Calculated properties

1. underdense amorphous InGaZnO₄ of density 4.75 g/cm³, O atom (neighbours Ga at 1.82 Å (which has 4 O), Ga at 1.85 Å (4 O), In at 2.15 Å (5 O); 3.75 Å from the defect) at an O vacancy (charge +2; the missing O was bonded to 1 In, 1 Ga and 2 Zn; nearest metals Zn at 1.9 Å, Ga at 2.2 Å, In at 2.6 Å, Zn at 2.7 Å and Zn at 3.0 Å), broadened by 1 eV, energy scale aligned to the experimental peak of ZnO: LAK with a full core hole on r2SCAN geometries (remark: such values missed their lab check; a learned potential made the glass; includes a lasting rearrangement of the glass) onset of the O K-edge absorption (where the cross-section reaches 0.25 Mb) 532.16 eV, centroid of the O K-edge absorption (over 528 to 548 eV) 538.98 eV, peak energy of the O K-edge absorption (1st of 5 peaks) 535.1 eV, peak energy of the O K-edge absorption (2nd of 5 peaks) 536.8 eV, peak energy of the O K-edge absorption (3rd of 5 peaks) 542.9 eV, peak energy of the O K-edge absorption (4th of 5 peaks) 545.2 eV
2. Ti(N(CH3)2)2Cl2 adsorbed on Al-terminated γ-TiAl(110) precovered with 3.7 CH3CH(CH2)CH3 per nm², 1.37 nm² cell: RPBE//rev-vdW-DF2 (remark: the same calculation in rev-vdW-DF2 missed its lab check on clean surfaces; the surface itself rearranges; may include a further rebuilding of the surface; it binds differently on the clean surface) change in adsorption energy from the clean surface (positive if weaker) 0.68 eV
3. BP (F-43m) with Se on 1.56% of the P sites (6.7×10²⁰ cm⁻³), periodic array of neutral dopants, at the undoped r2SCAN lattice, no spin-orbit coupling: TASK on r2SCAN geometries (remark: not checked against measurements) shift of the valence band edge on doping (aligned at the host's cores) -0.038 eV, spectral weight kept by the valence band edge 99 %, share of the valence band edge on Se 0.6 %, shift of the conduction band edge on doping (aligned at the host's cores) -0.056 eV, spectral weight kept by the conduction band edge 99 %, share of the conduction band edge on Se 2.0 %
4. interstitial C atom close to the interface between Al₂O₃ and 4H-SiC(0001), 2.8 Å into the amorphous Al2O3 from interface 1, the Si face, (0001), of 4H-SiC against Al2O3, bonded to 1 Al + 2 O at charge +2, bonded to 2 Al + 1 H + 1 O at charge -2: HISS (remark: one site in one model; a metastable level in HSE06; its depth differs with its charge; the same calculation in HSE06 missed its lab check) transition level above valence band of 4H-SiC (+2/+1) 1.35 eV
5. clean Si(001)-(2×1) surface, εxx = εyy = −3.0%, neutral Pb atom on Si's site, surface cell area 2.22 nm²: r2SCAN+rVV10 (remark: this method missed its lab check) segregation energy from the ninth atomic layer to the top atomic layer (negative if favourable) -1.96 eV, segregation energy from the ninth atomic layer to the second atomic layer (negative if favourable) -0.64 eV, segregation energy from the ninth atomic layer to the third atomic layer (between the dimer rows) (negative if favourable) -0.41 eV, segregation energy from the ninth atomic layer to the third atomic layer (under a dimer row) (negative if favourable) -0.36 eV, segregation energy from the ninth atomic layer to the fourth atomic layer (between the dimer rows) (negative if favourable) -0.33 eV, segregation energy from the ninth atomic layer to the fourth atomic layer (under a dimer row) (negative if favourable) 0.03 eV
6. (0001)-oriented β-Si₃N₄ with surface concentrations of 6.0 × 10¹⁴ OH/cm² and 6.0 × 10¹⁴ NH/cm², Cl atom (bonded to Ta; accepting 2 H bonds from O; one of 5 alike) of intact adsorbed TaCl5, coverage 0.67 × 10¹⁴ cm⁻²: HSE06 ΔSCF on r2SCAN+rVV10 geometries (remark: its lab check passed, but had no case like this; the surface is metastable, as it has a lower form; a bond of the surface opens) core-level Cl 2p3/2 binding energy (from the vacuum level of the adsorbate-free surface, calibrated to one measured line) 204.17 eV
7. alpha-alumina [R3̄c], chlorine–calcium defect pair (Cl_O–Ca_Al), charge +2, spin 1, about C1 symmetry, nucleus: Al with 6 O at 1.78 to 2.24 Å, 2.24 Å from the atom with the most spin: DD-PBE0 on HSE06 geometries quadrupole coupling eQVzz/h of ²⁷Al -7.79 MHz, net spin on the atom (in its Voronoi cell) -0.007 electrons
8. bare Mo(110), band of the symmetric C-H stretch of CH3 bonded to Al (one mode per cell) at the reacting site after the step AlMe2(OiPr) → AlMe(OiPr)* + Me*, 1.1 nm² cell: rev-vdW-DF2 (remark: the product may have lower forms) mean length of the stretching bonds 1.103 Å
9. amorphous InGaO_x (In/Ga = 3/1), O atom (bonded to 3 In and 1 Ga; 3.61 Å from the defect) at an O vacancy (charge +2; the missing O was bonded to 2 In and 2 Ga; nearest metals Ga at 2.3 Å, In at 2.3 Å, Ga at 2.4 Å, In at 2.6 Å and Ga at 3.4 Å): LAK on r2SCAN geometries (remark: such values missed their lab check; a learned potential made the glass; includes a lasting rearrangement of the glass) quadrupole coupling C_Q of ¹⁷O -2.54 MHz
10. amorphous InGaO_x (In/Ga = 1/2), O atom (neighbours Ga at 1.82 Å (which has 4 O), Ga at 1.83 Å (4 O), In at 2.32 Å (5 O); 3.37 Å from the defect) at an O vacancy holding one H (charge +1; as H on metal; the missing O was bonded to 1 In and 2 Ga; nearest metals Ga at 1.9 Å, In at 2.2 Å, Ga at 2.3 Å, Ga at 3.1 Å and Ga at 3.7 Å): r2SCAN ΔSCF (remark: not checked against measurements; a learned potential made the glass; without the cell's charged background, about 0.2 eV higher per unit of positive charge) core-level O 1s binding-energy shift (relative to its element's mean in the defect-free film) 0.11 eV
11. aluminum arsenide [F4̄3m], interstitial zinc at the 30° Shockley partial with an aluminum core, Burgers vector 1/6⟨112⟩, line along ⟨110⟩, glide plane (111), core structure: glide set, with its core atoms paired along the line, one defect per 16.1 Å of line: HSE06 on r2SCAN geometries (remark: the same calculation in r2SCAN missed its lab check in Si; includes the potential of a charged line, which depends on the cell) binding energy to the dislocation (positive if they attract, charge +2) 1.17 eV
12. low quartz (silica), oxygen–phosphorus defect pair (Oᵢ–P_Si), net magnetization 1 μB (q = 0), 0 μB (q = -1), metastable geometry for q = -1: HSE06 + one-dimensional multiphonon theory (remark: depends on where the coupling is taken; such values missed their lab check badly, and real capture can be far faster) direct multiphonon capture cross-section at 300 K (electron capture at charge 0) 5.3e-22 cm², direct multiphonon capture cross-section at 150 K (electron capture at charge 0) 7.3e-23 cm², direct multiphonon capture cross-section at 450 K (electron capture at charge 0) 4.6e-21 cm², direct multiphonon capture coefficient at 300 K (electron capture at charge 0) 8.8e-15 cm³/s, activation energy of the capture cross-section near 300 K (electron capture at charge 0) 0.12 eV
13. Ni(Me-amd)2 adsorbed on Al/Ni-terminated NiAl(110) precovered with 5.5 C2H5 per nm², 1.64 nm² cell, Me-amd: N,N'-dimethylacetamidinate: r2SCAN+rVV10//rev-vdW-DF2 (remark: the same calculation in rev-vdW-DF2 missed its lab check on clean surfaces; the layer rearranges into a lower form than its reference; it binds differently on the clean surface) change in adsorption energy from the clean surface (positive if weaker) 2.66 eV
14. bare C-type (bixbyite) In₂O₃(111), etch step CH2F2(g) → CH2F (on 1 O) + F (on 2 In) (CH2F2 breaking its C-F bond), 1.78 nm² supercell: transition-state theory on rev-vdW-DF2//r2SCAN+rVV10 (remark: not checked against measurements) log10 of the rate of crossing the barrier in s⁻¹ (from the gas at 1 Torr, per free site, 25 °C) -15.4, log10 of the rate of crossing the barrier in s⁻¹ (from the gas at 1 Torr, per free site, 250 °C) -7.8, log10 of the rate of crossing the barrier in s⁻¹ (from the gas at 1 Torr, per free site, 600 °C) -3.6, log10 of the rate constant of crossing the barrier in s⁻¹ (from the adsorbed state, 25 °C) -13.1, log10 of the rate constant of crossing the barrier in s⁻¹ (from the adsorbed state, 250 °C) -1.9, log10 of the rate constant of crossing the barrier in s⁻¹ (from the adsorbed state, 600 °C) 4.0
15. amorphous InGaO_x (In/Ga = 2/1), O atom (neighbours Ga at 1.85 Å (which has 4 O), In at 2.08 Å (5 O), In at 2.31 Å (5 O); 2.19 Å from the defect) at an O vacancy (charge +2; the missing O was bonded to 2 In and 2 Ga; nearest metals In at 2.1 Å, Ga at 2.2 Å, In at 2.2 Å, Ga at 2.5 Å and Ga at 3.7 Å): LAK on r2SCAN geometries (remark: such values missed their lab check; a learned potential made the glass) quadrupole coupling C_Q of ¹⁷O 5.18 MHz, field-gradient asymmetry η 0.77
16. bare Al(111) surface, ordered monolayer of the thiol C12H23F3S (R-SH → RS* + ½ H2, R = 12,12,12-trifluorododecyl), 4.84 molecules/nm², 1 per cell: optB88-vdW on rev-vdW-DF2 geometries (remark: not checked against measurements; a thicker slab binds a little more weakly) reaction energy per molecule (from the uncoated surface and the gas, negative if favourable) -2.56 eV
17. two-atom system of uncharged Lu and Ta in free space, lowest-energy electronic solution found, classical scattering integral over the repulsive part of the pair potential, Ta impact on Lu at rest, energy as E_lab: scalar-relativistic r2SCAN (remark: not checked against measurements) nuclear stopping cross section (at 203 eV) 509 eV Å², nuclear stopping cross section (at 610 eV) 1030 eV Å², nuclear stopping cross section (at 2034 eV) 2100 eV Å², nuclear stopping cross section (at 6103 eV) 3760 eV Å²
18. antipolar o-HfO₂ (Pbca) with 6.25% Gd cation substitution compensated by 1.56% vacancies on the O sublattice, Hf₃₀Gd₂O₆₃ SQS supercell, one configuration, matched to the polar phase's (001) plane at 0% biaxial strain, own lowest-energy orientation: r2SCAN+rVV10 effective coordination number of Gd 6.9, mean bond length of Gd 2.317 Å, effective coordination number of Hf 6.7, mean bond length of Hf 2.129 Å, effective coordination number of O 3.4, mean bond length of O 2.134 Å
19. zinc blende ZnS [F4̄3m], vacancy–cadmium defect pair (V_Zn–Cd_Zn), lowest-energy structure on the migration pathway: HSE (remark: a rival form or path lies close; not checked against measurements) lowest principal value of the elastic dipole (positive if it expands the crystal) (charge -2, Fermi level at the valence band top) 0.2 eV, middle principal value of the elastic dipole (positive if it expands the crystal) (charge -2, Fermi level at the valence band top) 1.0 eV, highest principal value of the elastic dipole (positive if it expands the crystal) (charge -2, Fermi level at the valence band top) 1.5 eV
20. amorphous InZnO_x (In/Zn = 1/5), O atom (neighbours Zn at 1.89 Å (which has 4 O), Zn at 1.92 Å (4 O), Zn at 1.96 Å (4 O), Zn at 2.04 Å (5 O); 3.36 Å from the defect) at an O vacancy (charge +2; the missing O was bonded to 4 Zn; nearest metals Zn at 1.7 Å, Zn at 2.1 Å, Zn at 2.9 Å, Zn at 2.9 Å and Zn at 3.0 Å), broadened by 1 eV, energy scale aligned to the experimental peak of ZnO: r2SCAN with a full core hole (remark: not checked against measurements; a learned potential made the glass) peak cross-section of the O K-edge absorption (1st of 2 peaks) 0.97 Mb, peak cross-section of the O K-edge absorption (2nd of 2 peaks) 0.64 Mb
21. bixbyite scandium oxide, hydrogen–zirconium defect pair (Hᵢ–Zr_Sc), lowest formation energy configuration for each q: DD-r2SCAN (remark: the pair may not be bound; not checked against measurements) relaxation volume (charge +2, Fermi level at the valence band top) 4.9 Å³, relaxation volume (charge +2, Fermi level at the conduction band bottom) 7.5 Å³, slope of the formation energy with tensile biaxial strain in the (001) plane (charge +2, Fermi level at the valence band top, minimum over orientations) -88 meV/%, slope of the formation energy with tensile biaxial strain in the (001) plane (charge +2, Fermi level at the valence band top, maximum over orientations) -25 meV/%, slope of the formation energy with tensile strain under uniaxial stress along [110] (charge +2, Fermi level at the valence band top, minimum over orientations) -44 meV/%, slope of the formation energy with tensile strain under uniaxial stress along [110] (charge +2, Fermi level at the valence band top, maximum over orientations) 4 meV/%
22. monoclinic (P21/c) HfO2 with Y on 6.25% of the cation sites and H on 3.12% of the anion sites, stress-free, one quasi-random Hf30Y2O62H2 cell: HSE06 on r2SCAN+rVV10 geometries (remark: not checked against measurements) energy relative to the polar Pca21 phase -63.1 meV per formula unit
23. monoclinic zirconia [P2₁/c], silicon–fluorine defect pair (Si_Zr–F_O), charge 0, spin 1/2, on the O site with 4 Zr at a mean 2.21 Å, about C1 symmetry, nucleus: Si with 3 O at 1.66 to 1.68 Å, part of the defect and with the most spin: HSE (remark: this charge is never the stable one; the isotropic part lacks core polarization) isotropic ²⁹Si hyperfine coupling a -1583 MHz, axial ²⁹Si hyperfine coupling b (A∥ = a + 2b) -61.4 MHz
24. Al(C2H5)(EtCp) adsorbed on Al/Ru-terminated RuAl(110): RPBE//rev-vdW-DF2 (remark: the same calculation in rev-vdW-DF2 missed its lab check; an adsorbate's ring lies on the surface, and has nearly left its metal; some starts fell apart, so it may be short-lived) formation energy (against Al(s), CH4(g) and H2(g)) 8.56 eV
25. gallium antimonide [F4̄3m], interstitial copper at the 30° Shockley partial with an antimony core, Burgers vector 1/6⟨112⟩, line along ⟨110⟩, glide plane (111), core structure: glide set, with its core atoms paired along the line, one defect per 17.3 Å of line: r²SCAN distance from Cu to its nearest atom (in the bulk, charge +1) 2.59 Å, Löwdin charge of Cu (in the bulk, charge +1) 0.77 e
26. the reaction Cu(dmap)* + H* → Cu* + Hdmap* on Al/Cu-terminated θ-CuAl2(101), Hdmap: 1-dimethylamino-2-propanol, dmap: 1-dimethylamino-2-propoxide: harmonic transition-state theory on rev-vdW-DF2 (remark: this method missed its lab check on barriers; the surface itself rearranges; only an estimate, as no saddle converged) log10 of the forward rate constant in s⁻¹ (200 °C, per site at unit coverages) -1.4, log10 of the forward rate constant in s⁻¹ (300 °C, per site at unit coverages) 1.3, log10 of the forward rate constant in s⁻¹ (400 °C, per site at unit coverages) 3.2, log10 of the backward rate constant in s⁻¹ (300 °C, per site at unit coverages) 8.6
27. SiCH₃(ads) → CH₃(ads) + Si(ads) on the Pt(111) surface: harmonic transition-state theory on rev-vdW-DF2 (remark: this method missed its lab check on barriers) log10 of the forward rate constant in s⁻¹ (200 °C) -3.8, log10 of the forward rate constant in s⁻¹ (300 °C) -1.0, log10 of the forward rate constant in s⁻¹ (400 °C) 1.0, log10 of the backward rate constant in s⁻¹ (300 °C, per site at unit coverages) 4.6
28. thermal ALD cycle W(CH₃)₆ / purge / NH₃ / purge for W on W(110), doses: 10 Pa for 2 s then 100 Pa for 10 s, with 5 s purges: a mean-field microkinetic model on optB88-vdW//rev-vdW-DF2 (worse than guessing on published processes) (remark: this model missed its lab check; the model has no sink for the precursor's carbon, so any that stays limits growth; saturation is unsure, as dense layers rebuild the surface; no growth of W, with solid C favoured; that may be false, as this functional puts deposition too far uphill) net W growth per cycle (100 °C) 0.00 atoms/nm², net W growth per cycle (200 °C) 0.00 atoms/nm², net W growth per cycle (300 °C) 0.00 atoms/nm², net W growth per cycle (400 °C) 0.00 atoms/nm²
29. adsorbed CH₂OH on Me-amd-precovered (2.4 nm⁻²) Ru(101̄5), 1.69 nm² cell, Me-amd: N,N'-dimethylacetamidinate: rev-vdW-DF2 (remark: this method missed its lab check on clean surfaces) formation energy (against CH4(g), H2O(g) and H2(g)) 0.86 eV
30. hexagonal lanthanum oxide [P3̄m1], zirconium–yttrium defect pair (Zr_La–Y_La), charge 0, spin 1/2, about Cs symmetry, nucleus: O with 1 Zr at 2.06 Å and 3 La at 2.45 to 2.94 Å, 2.06 Å from the atom with the most spin: DD-PBE0 on HSE06 geometries (remark: this charge is never the stable one) isotropic ¹⁷O hyperfine coupling a -12.2 MHz, axial ¹⁷O hyperfine coupling b (A∥ = a + 2b) -1.31 MHz, quadrupole coupling eQVzz/h of ¹⁷O 0.84 MHz, net spin on the atom (in its Voronoi cell) 0.013 electrons
31. amorphous oxide with a metal composition of In:Ga:Zn = 5:1:6, Ga atom (neighbours O at 1.82, 1.85, 1.86 and 1.87 Å; nearest metal Zn at 2.94 Å), undefected host, quenched structure no. 7: r²SCAN (remark: not checked against measurements; a learned potential made the glass) initial-state Ga 1s binding-energy shift (relative to its element's mean in the defect-free film) -0.09 eV
32. an intermediate of the gas-phase ligand exchange HfHI3 + BH3 → HfH2I2 + BH2I, singlet, with both the old and the new bonds: PBE0-D3(BJ)//ωB97X-D3(BJ) (remark: not checked against measurements) enthalpy at 298 K relative to the separated reactants -113.4 kJ/mol